Compound, System, Method, Remark, log10 of the Eyring rate constant per bond (s⁻¹) at 80 °C and 1 M etchant
HF2⁻ attack on a SiH2(GeH3)-GeH3 cluster representing SiGe with Si–Ge bond rupture in aqueous medium, "associative path, 1 extra explicit water, 1 M etchant", r²SCAN-D4/SMD//B3LYP-D4, this method missed its lab check; the change with temperature is unreliable; a lower path may exist; with so few waters the barrier may be far off; ωB97M-V's barriers for Ge and SiGe are far above those from measured etch rates, -1.3